{"compound": "initially bare monoclinic WO3(001), after replacing 2.8 O per nm² by 2 F each", "system": "reaction O(surface) + 2 HF(g) → 2 F(surface) + H2O(g), 1.08 nm² cell", "method": "rev-vdW-DF2//r²SCAN+rVV10", "remark": "not checked against measurements", "mean energy of reaction for building up this coverage from zero [eV]": -0.70, "average ΔE of reaction over the coverage range from 1.8 per nm² to the present coverage [eV]": -0.69}
{"compound": "gaseous CoEt(CO)4", "system": "name: tetracarbonyl(ethyl)cobalt", "method": "binary-encounter-Bethe (BEB) theory on Hartree-Fock orbitals with an ωB97M-V threshold", "remark": "not checked against measurements; its ionization threshold is unsure", "total electron impact ionisation cross-section at 10 eV [Å²]": 0.204, "total electron impact ionisation cross-section at 12 eV [Å²]": 0.640, "total electron impact ionisation cross-section at 15 eV [Å²]": 1.54, "total electron impact ionisation cross-section at 20 eV [Å²]": 3.94, "total electron impact ionisation cross-section at 30 eV [Å²]": 9.43, "total electron impact ionisation cross-section at 50 eV [Å²]": 15.2}
{"compound": "α-AlF₃(112̄0) slab", "system": "ligand transfer F* + SiCl2(CH3)2 → Cl* + SiFCl(CH3)2, which hands Cl to a top Al atom (originally bonded to 5 F), 1.39 nm² surface cell", "method": "ωB97M-V//r²SCAN+rVV10", "remark": "r2SCAN+rVV10 missed its lab check on barriers; a more strongly bound state lies off this path", "effective activation energy Ea,eff (largest uphill climb from any state to a later one, desorption included) [eV]": 0.94}
{"compound": "amorphous Al₂O₃ capped with amorphous HfO₂", "system": "O atom (bonded to 1 Al at 1.77 Å and 2 Hf at 2.03 to 2.17 Å; 0.2 Å into the amorphous Al2O3 from the interface) in a stack", "method": "PBEsol ΔSCF on HSE06 geometries", "remark": "atoms' shifts narrowly missed their lab check; one small model of the interface", "oxygen 1s binding energy minus its average over the interior of the amorphous Al₂O₃ layer [eV]": -0.62, "initial-state shift ΔEB of the O 1s level relative to its mean in the interior of the amorphous Al₂O₃ [eV]": -0.06, "O 1s final-state shift vs. the mean BE inside the a-Al₂O₃ layer [eV]": -0.56}
{"compound": "molybdenum", "space_group": "Im3̄m", "system": "ordered alloy formed by replacing 1 out of every 16 Mo atoms with P, uncharged Mo₁₅P ordered cell, symmetry Pm-3m, pulled along [100] under uniaxial stress", "method": "r²SCAN", "elastic strain energy per atom under a tensile strain of 15% [meV/atom]": 230.3}
{"compound": "α-cristobalite SiO2(101) with 2.4 OSiMe3 and 2.4 OH per nm²", "system": "etch step (*O)Si(CH3)3 + HF(g) + HF(g) → (*O)SiF(CH3)2 + CH4(g) + HF(g) (HF replacing CH3, with a second HF as the proton's relay), 1.63 nm² cell", "method": "transition-state theory on r²SCAN+rVV10", "remark": "this method missed its lab check on barriers; a higher saddle may lie on the way", "log10 of the rate coefficient in s⁻¹ for crossing the activation barrier from the adsorbed state, 25 °C": -19.5, "log10 of the rate coefficient in s⁻¹ for crossing the activation barrier from the adsorbed state, 250 °C": -5.7, "log10 of the rate coefficient in s⁻¹ for crossing the activation barrier from the adsorbed state, 600 °C": 1.6}
{"compound": "(110) surface of ZnF₂", "system": "ligand transfer F* + AlCl3 → Cl* + AlFCl2, which hands Cl to a top Zn atom (originally bonded to 5 F), 1.65 nm² surface cell", "method": "ωB97M-V//r²SCAN+rVV10", "remark": "r2SCAN+rVV10 missed its lab check on barriers; no saddle was found", "forward activation barrier starting from the adsorbed reactant [eV]": 2.30}
{"compound": "amorphous In-Ga-Zn oxide (In:Ga:Zn = 4:1:1)", "system": "O atom (bonded to 2 In and 1 Ga; 3.09 Å from the defect) at interstitial H (charge +1; as a hydroxyl; nearest metals Ga at 2.7 Å, In at 2.7 Å, In at 2.8 Å, In at 2.9 Å and In at 3.0 Å)", "method": "HSE06 on r²SCAN geometries", "remark": "such values missed their lab check; a learned potential made the glass; includes a lasting rearrangement of the glass", "¹⁷O quadrupolar coupling constant C_Q [MHz]": 6.01}
{"compound": "Ga at the coincidence interface of Mo(110) with Ru(0001)", "system": "one solute atom per 1.05 nm², matched at 15:16 surface cells, rotated by 24.7°, Ru strained by 3% and 0.9%", "method": "GGA-PBEsol", "remark": "the same calculation in r2SCAN missed its lab check; an idealized interface, with no sites tried inside the Ru", "solute-induced change in the work of separation per solute atom in the Rice-Wang model, solute on the Ru side after fracture (negative = embrittling) [eV]": -0.30}
{"compound": "amorphous HfO₂ surface at a coverage of 6.7 OH per nm²", "system": "surface O atom (bonded to H and Hf, and to Hf of the adsorbate; donating an H bond to O; 0.9 Å below the adsorbate-free surface's top heavy atom) beside the adsorbed product of the step O-H* + O-Hf(NEtMe)3* → (O)2Hf(NEtMe)2* + HNEtMe (earlier: Hf(NEtMe)4 binds at O-H and loses NEtMe as HNEtMe), θ = 0.84 nm⁻²", "method": "r²SCAN ΔSCF on r²SCAN+rVV10 geometries", "remark": "its lab check passed, but had no case like this; one small patch, and a learned potential made the glass; the product may have lower forms", "O 1s BE (vs. E_vac of the adsorbate-free surface, one-point calibration to experiment) [eV]": 536.23, "EB(O 1s) − EB(substrate O 1s) [eV]": 1.88, "O 1s core-level shift excluding final-state screening, relative to the same line of the substrate [eV]": 0.99, "final-state component of the O 1s CLS (referenced to the substrate line) [eV]": 0.89}
{"compound": "initially bare α-MoO3(010), after replacing 0.8 O per nm² by S", "system": "reaction O(surface) + H2S(g) → S(surface) + H2O(g), 1.29 nm² surface cell", "method": "rev-vdW-DF2//r²SCAN+rVV10", "remark": "not checked against measurements; the slab may be too thin", "mean energy of reaction for building up this coverage from zero [eV]": -0.14}
{"compound": "β-Si3N4", "space_group": "P63/m", "system": "B on Si's site next to Mg on Si's site, charge -2, spin 1/2, about Cs symmetry, nucleus: N with 1 B at 1.56 Å, 1 Si at 1.74 Å and 1 Mg at 2.00 Å, with the most spin", "method": "r²SCAN on HSE06 geometries", "remark": "in a test radical the isotropic part was over 25% off the all-electron value", "¹⁴N Fermi contact hyperfine constant [MHz]": 50.2, "¹⁴N anisotropic hyperfine constant b (A∥ = a + 2b) [MHz]": 37.4}
{"compound": "otherwise H-covered Si(110)", "system": "band of the scissor of SiH2 bonded to Cl and Ge (one mode per cell) at the reacting site after the step SiH2Cl2(g) → SiH2Cl* + Cl* (at two bonded surface atoms (bare Si and bare Ge)), 1.3 nm² cell", "method": "GGA-PBEsol", "remark": "not checked against measurements; the product may have lower forms", "IR band intensity per simulation cell (electric field along the surface normal) [km/mol]": 4.7}
{"compound": "gaseous BaH2", "system": "name: barium dihydride", "method": "G0W0@ωB97X-D3(BJ)//ωB97X-D3(BJ)", "remark": "not checked against measurements", "electron binding energy of occupied level 2, numbered downward from the highest with degenerate levels taken together [eV]": 7.6}
{"compound": "wurtzite zinc oxide", "system": "substitutional Pt on the Zn site, charge -1, spin 1/2, about Cs symmetry, nucleus: Zn with 4 O at 1.95 to 2.02 Å, 3.73 Å from the atom with the most spin", "method": "PBEsol on HSE06 geometries", "remark": "the isotropic part lacks core polarization", "⁶⁷Zn isotropic hyperfine interaction A_iso [MHz]": 11.4, "axial hyperfine parameter b(⁶⁷Zn) (where A∥ = a + 2b) [MHz]": 0.96}
{"compound": "alpha-alumina", "system": "Ge-Zr pair (Ge_Al–Zr_Al), charge -1, spin 1/2, about C3 symmetry, nucleus: Al with 6 O at 1.85 to 1.98 Å, 4.75 Å from the atom with the most spin, mean of 3 alike", "method": "PBEsol on HSE06 geometries", "remark": "the isotropic part lacks core polarization", "²⁷Al Fermi contact coupling A_iso [MHz]": 7.14, "²⁷Al anisotropic hyperfine constant b (A∥ = a + 2b) [MHz]": 0.32}
{"compound": "HfZrO4", "space_group": "Pc", "system": "Cr on Hf's site, polar orthorhombic phase, Hf and Zr in alternate (001) planes, charge -2, spin 2, about C1 symmetry", "method": "DD-PBE0 on HSE06 geometries", "net unpaired spin on all chromium atoms combined [electrons]": 3.71, "net unpaired spin on all hafnium atoms combined [electrons]": 0.02, "net unpaired spin on all oxygen atoms combined [electrons]": 0.23, "net unpaired spin on all zirconium atoms combined [electrons]": 0.04}
{"compound": "V_O + N near the interface of a-SiO₂ on a-InGaZnO₄", "system": "at a depth of 6.3 Å in amorphous InGaZnO₄ from interface 2", "method": "HISS", "remark": "one site in one model; an unsure charge correction; a lower structure may be missing; includes a wider rearrangement of the stack; its depth differs with its charge; not checked against measurements", "energy of reaction for passivation, atoms referenced to N₂ molecules, Fermi energy at midgap of a-InGaZnO₄ (negative = exothermic) [eV]": 0.72, "reaction energy of passivation by NH₃ with release of 3/2 H₂, Fermi level at midgap of amorphous InGaZnO₄ (negative = exothermic) [eV]": 1.94}
{"compound": "adsorbate-free Cu(111)", "system": "surface Cu atom (bonded to 9 Cu, and to Zr of the adsorbate; 0.1 Å above the adsorbate-free surface's top heavy atom) beside intact adsorbed Zr(NMe2)4, θ = 0.67 nm⁻²", "method": "r²SCAN ΔSCF on r²SCAN+rVV10 geometries", "remark": "its lab check passed, but had no case like this", "Cu 2p3/2 core-level binding energy (CLBE, Fermi-level reference, aligned to one measured peak) [eV]": 932.64, "EB(Cu 2p3/2) − EB(substrate Cu 2p3/2) [eV]": -0.17, "Cu 2p3/2 core-level shift excluding final-state screening, relative to the same line of the substrate [eV]": -0.24, "final-state component of the Cu 2p3/2 CLS (referenced to the substrate line) [eV]": 0.07}
{"compound": "Si-doped wurtzite AlN with Si on 6.25% of cation sites and charge-compensating vacancies on 2.08% of cation sites", "system": "film orientation (0001), 0% biaxial strain, Al₄₄Si₃N₄₈ simulation cell, one quasi-random structure", "method": "HSE06 on r²SCAN+rVV10 geometries", "remark": "this method missed its lab check", "calculated E_gap (counting any defect levels) [eV]": 4.03}
{"compound": "pseudomorphic Si₀.₅Ge₀.₅/Si(001)", "system": "Ge atom (bonded to 2 Si at 2.39 to 2.69 Å and 2 Ge at 2.45 to 2.52 Å; 2.1 Å from the defect's centre; 6.6 Å into the Si0.5Ge0.5 from the interface) at a Ge vacancy (charge -2; 7.8 Å into the Si0.5Ge0.5 from the interface) in a stack", "method": "PBEsol ΔSCF on HSE06 geometries", "remark": "atoms' shifts narrowly missed their lab check; one small model of the interface", "EB(Ge 2p) − ⟨EB⟩(Ge 2p inside defect-free Si₀.₅Ge₀.₅) [eV]": -0.78, "initial-state part of ΔEB(Ge 2p) w.r.t. the mean EB of interior sites in Si₀.₅Ge₀.₅ with the defect absent [eV]": -0.67, "screening part of ΔBE(Ge 2p) vs. avg. BE inside defect-free Si₀.₅Ge₀.₅ [eV]": -0.11}
{"compound": "gas-phase dissociative ionization e⁻ + Ni(MeCp)F → NiF + MeCp⁺ + 2 e⁻", "method": "CCSD(T)//ωB97X-D3(BJ)", "remark": "not checked against measurements; a ground state's spin is unsure", "thermodynamic threshold energy at 0 K [eV]": 12.07}
{"compound": "the reaction Si3H8* → SiH3SiH2* + SiH3* on Ru/Si-terminated CsCl-type RuSi(110) precovered with 2.1 tmm per nm²", "system": "0.97 nm² cell, tmm: trimethylenemethane", "method": "RPBE//rev-vdW-DF2", "remark": "an adsorbate has partly split; it may split as it lands; the barrier may be far too high, as the path may not begin at the reactant's lowest pose; the layer rearranges into a higher form than its reference, and a lower one may exist", "intrinsic activation energy of the surface step, from the adsorbed reactant [eV]": 1.63}
{"compound": "bare Co(0001)", "system": "N atom (bonded to 2 C) of intact adsorbed 1,2,4-triazole, coverage 1.19 per nm²", "method": "r²SCAN ΔSCF on r²SCAN+rVV10 geometries", "remark": "not checked against measurements; a charge-transfer final state, so the main line may lie higher", "core-level N 1s binding-energy shift (relative to N bonded to 2 C in gaseous triazole, after adding the adsorbate-free surface's work function) [eV]": -0.85, "final-state (screening) part of the N 1s shift (relative to N bonded to 2 C in gaseous triazole, after adding the adsorbate-free surface's work function) [eV]": -2.31}
{"compound": "diamond(111), with one H on each top C atom, after adsorbing 2.3 H per nm²", "system": "0.88 nm² cell", "method": "r²SCAN+rVV10", "remark": "a rebuilt layer, which a real surface needn't reach; this method missed its lab check on level shifts", "HOMO level of the slab's upper half relative to vacuum [eV]": -3.76, "conduction band minimum of the slab's upper half relative to vacuum [eV]": -0.72}
{"compound": "amorphous phase of In-Ga-Zn-O with 3:1:1 cation stoichiometry", "system": "In atom (bonded to 5 O; 3.35 Å from the defect) at interstitial H (charge -1; as H on metal; nearest metals Zn at 1.6 Å, Ga at 1.8 Å, In at 3.1 Å, In at 3.3 Å and In at 3.3 Å)", "method": "r²SCAN", "remark": "such values missed their lab check, which had only other elements; a learned potential made the glass; usually not the lowest form at this charge", "C_Q(¹¹⁵In) [MHz]": 225, "η (EFG)": 0.75}
{"compound": "bare TiN(100) surface", "system": "Si atom (in C4H12NSi; bonded to 2 H and N, and to N of the surface) of the adsorbed product of the step SiH2(NHtBu)2 → SiH2(NHtBu)* + NHtBu*, θ = 0.86 nm⁻²", "method": "r²SCAN ΔSCF on r²SCAN+rVV10 geometries", "remark": "not checked against measurements; the program warned about the relaxation's electronic state; the product may have lower forms; the hole is probably overscreened in this small cell", "core-level Si 2p3/2 binding-energy shift (relative to Si bonded to 2 H and 2 N in gaseous SiH2(NHtBu)2, after adding the adsorbate-free surface's work function) [eV]": -1.45, "final-state (screening) part of the Si 2p3/2 shift (relative to Si bonded to 2 H and 2 N in gaseous SiH2(NHtBu)2, after adding the adsorbate-free surface's work function) [eV]": -2.46}
{"compound": "freestanding (001)-oriented monoclinic ZrO₂ (P21/c) thin film with a thickness of 6 cation layers", "system": "2×1 cell, bare, doped with 1 N for O and 1 F for O per 54 Å² cell, dopants in the outermost cation layer", "method": "one-shot HSE06 on r²SCAN+rVV10 orbitals and geometries", "remark": "the same calculation in r2SCAN+rVV10 missed its lab check", "dopant E_seg vs. mid-film position (favorable if negative) [eV per N]": -0.840}
{"compound": "reaction Ru(tmm)(CO)3* → Ru(CH2C(CH)CH2)(CO)3* + H* on Ru(10-15) precovered with 11.8 H per nm²", "system": "1.69 nm² cell, tmm: trimethylenemethane", "method": "harmonic transition-state theory on RPBE//rev-vdW-DF2", "remark": "a ligand is bound by another atom than usual; may be too fast, as any rise to the separated fragments isn't counted", "log₁₀ of the forward rate constant kf (s⁻¹) at 200 °C": 2.7, "log₁₀ of the forward rate constant kf (s⁻¹) at 300 °C": 4.5, "log₁₀ of the forward rate constant kf (s⁻¹) at 400 °C": 5.8}
{"compound": "rhodium (100) surface with adsorbed CH₃O", "system": "surface cell area 1.16 nm²", "method": "r²SCAN+rVV10//rev-vdW-DF2", "coverage-dependent average formation energy per adsorbate, θ = 0.9 nm⁻², relative to CH₄, H₂O and H₂ in the gas phase [eV]": 0.60, "coverage-dependent average formation energy per adsorbate, θ = 2.6 nm⁻², relative to CH₄, H₂O and H₂ in the gas phase [eV]": 0.62, "coverage-dependent average formation energy per adsorbate, θ = 4.3 nm⁻², relative to CH₄, H₂O and H₂ in the gas phase [eV]": 0.63, "coverage-dependent average formation energy per adsorbate, θ = 6.0 nm⁻², relative to CH₄, H₂O and H₂ in the gas phase [eV]": 0.64, "coverage-dependent average formation energy per adsorbate, θ = 6.9 nm⁻², relative to CH₄, H₂O and H₂ in the gas phase [eV]": 0.64, "coverage-dependent average formation energy per adsorbate, θ = 7.7 nm⁻², relative to CH₄, H₂O and H₂ in the gas phase [eV]": 0.74}
{"compound": "reaction Ir(EtCp)(chd)* → Ir(EtCp)* + chd* on Ir(111) precovered with 5.6 NH per nm²", "system": "1.61 nm² cell, chd: 1,3-cyclohexadiene", "method": "RPBE//rev-vdW-DF2", "remark": "the surface itself rearranges; counts from the reactant's rearranged layer; the top may be too high, as its layer is in a higher form than the reactant's; the search may have missed a lower arrangement of the layer; the clean surface's value is doubtful; DFT didn't follow the whole path; it binds differently on the clean surface", "ETS(covered) − ETS(clean), both relative to the gas phase [eV]": 1.65}
{"compound": "single Al adatom on monolayer MoS₂ under 3% of biaxial tension", "method": "transition-state theory on HSE06//r²SCAN+rVV10 with r²SCAN+rVV10's prefactor", "remark": "the same calculation in r2SCAN+rVV10 missed its lab check on barriers; the program warned about an electronic state; may depend on the cell and k-mesh", "site-to-site jump frequency per path along the easiest direction at 25 °C [s⁻¹]": 1.3e+08, "site-to-site jump frequency per path along the easiest direction at 100 °C [s⁻¹]": 1.1e+09, "site-to-site jump frequency per path along the easiest direction at 250 °C [s⁻¹]": 1.2e+10, "site-to-site jump frequency per path along the easiest direction at 400 °C [s⁻¹]": 4.3e+10}